Computed values

r2SCAN gives InP<sub>4</sub>N<sub>7</sub> [No. 31] a N 2p orbital occupancy per atom of 4.1 and a N 2p-band center vs. VBM (occupied states) of -4.88 eV.